First-principles data

formula; space group; method; formation energy [eV/atom]
CuNi2AuN; P4/mmm, No. 123; DFT-PBEsol; -0.05